Calculated properties

- Mo(110)-(2×1)-O (θ = 1/2, 3-fold hollow sites), surface Mo atom (bonded to 2 O, H and 10 Mo; 1.1 Å below the adsorbate-free surface's top heavy atom) beside reacted HF (split into F (on Mo) and H (on Mo)), coverage 0.89 per nm²: r2SCAN ΔSCF on r2SCAN+rVV10 geometries (remark: its lab check passed, but had no case like this; other products may be lower) Mo 3d5/2 BE (vs. E_F, one-point calibration to experiment) 228.33 eV, E_B(Mo 3d5/2) − E_B(substrate Mo 3d5/2) 0.44 eV, initial-state part of BE(Mo 3d5/2) − BE(substrate Mo 3d5/2) 0.53 eV, final-state contribution to the Mo 3d5/2 core-level shift relative to the substrate peak -0.09 eV